fluorosilicate glass (SiOF) with 7 atomic percent fluorine (model composition Si36F8O68), one H2O molecule / transition-state theory on r2SCAN+rVV10 (remark: not checked against measurements; the glass is a bond-switching model; may hold only below about 10^4 Pa; uncertain by an order of magnitude or more; a real film may be far more permeable; in some cells one of the path's saddles is unconfirmed, so the barrier may be too low) / base-10 logarithm of the dilute-gas permeability P in mol/(m s Pa) at 25 °C, median across 5 cells -14.8
O vacancy in amorphous In–Ga–Zn–O with a cation ratio In:Ga:Zn of 1:1:4, number of atoms: 156, sample index: 1 / HSE06 + transition-state theory with r2SCAN prefactors (remark: a learned potential made the glass; not checked against measurements) / log10(D [cm²/s]) (q = +2, T = 100 °C) -24.2 / log10(D [cm²/s]) (q = +2, T = 200 °C) -19.4 / log10(D [cm²/s]) (q = +2, T = 300 °C) -16.3 / log10(D [cm²/s]) (q = +2, T = 400 °C) -14.1
gaseous CoH(SiHCl2)(CO)2(NO) / ωB97X-D3(BJ) (remark: spin-contaminated) / μ_tot 2.42 D
gaseous IrCl(NH2)⁺, cation of: amidochloroiridium / ωB97M-V//ωB97X-D3(BJ) / lowest-energy spin multiplicity 3
α-cristobalite SiO2(101) at a surface fluorine coverage of 4.9 nm⁻², surface Si atom (bonded to F and 3 O, and to N of the adsorbate; 1.2 Å below the adsorbate-free surface's top heavy atom) beside intact adsorbed pyridine, adsorption density 0.61 nm⁻² / r2SCAN on r2SCAN+rVV10 geometries / ground-state Bader charge of Si 3.24 e / final-state Bader charge of Si, including the core-hole charge 3.43 e
substitutional Al on the Ru site in amorphous Ru72B28, mean across local environments, one per site / PBEsol on r2SCAN geometries (remark: not checked against measurements; a learned potential made the glass; some hops differ from the host atom's; sites were chosen for an easy hop of the host's atom) / binding energy to a neighboring Ru vacancy (positive = attractive) 0.18 eV
MoO3 adsorbed on the Mo(111) surface / RPBE//rev-vdW-DF2 (remark: the same calculation in rev-vdW-DF2 missed its lab check) / binding energy to the surface (negative if bound) -6.56 eV / E_form (ref. Mo(s), H2O(g), H2(g)) -4.02 eV
clean (100) surface of MgO, O atom (bonded to H and O, and to Mg of the surface; donating an H bond to O; one of 2 alike) of intact adsorbed H2O2, adsorption density 0.71 nm⁻² / HSE06 ΔSCF on r2SCAN+rVV10 geometries (remark: less sure, as electrons probably drifted into a level that the hole pulls down) / O 1s binding energy (referenced to the vacuum level of the adsorbate-free surface, calibrated to one measured line) 537.79 eV / O 1s BE shift from the substrate signal 4.10 eV
gaseous NH2Cl / PBE0-D3(BJ) / d(N-H), centre to ligand 1.015 Å / d(N-Cl), centre to ligand 1.734 Å / IAO partial charge of the central N atom -0.68 e / Bader charge of the central N atom -0.77 e
Ta(CH3O)5* + H* -> Ta(CH3O)4* + CH3OH* step on the Al-terminated Al3Ta(110) slab / harmonic transition-state theory on RPBE//rev-vdW-DF2 / common logarithm of the rate constant of the forward reaction in s⁻¹ per site, at 200 °C and unit coverages -5.6 / common logarithm of the rate constant of the forward reaction in s⁻¹ per site, at 300 °C and unit coverages -2.3 / common logarithm of the rate constant of the forward reaction in s⁻¹ per site, at 400 °C and unit coverages 0.1 / log10 of the reverse rate constant in s⁻¹ at 300 °C, per site at unit coverages 4.1
polar orthorhombic (Pca21) ZrO2 with Ga on 6.25% of the cation sites and Ta on 6.25% of the cation sites, stress-free, one quasi-random Zr28Ga2Ta2O64 cell, uniform polarization reversal with the polar and spacer layers swapping roles / GGA-PBEsol (remark: not checked against measurements; another path to the same state is lower) / ferroelectric switching energy barrier 71.0 meV per formula unit
m-HfO2(-111) fluorinated to 18.3 F per nm², ligand transfer F* + AlCl(CH3)2 → CH3* + AlFCl(CH3), which hands CH3 to a top Hf atom (originally bonded to 5 F and 3 O; already with 2 CH3 in place of as many F), in-plane supercell area: 1.31 nm2 / r2SCAN+rVV10 (remark: the starting surface has a lower form; the surface is metastable, as it has a lower form) / zero-point energy correction to the activation barrier, relative to the adsorbed state 0.02 eV / zero-point contribution to the energy of the transition state above the separated reactants 0.07 eV / ZPE contribution to the adsorption energy of the unreacted adsorbed state 0.05 eV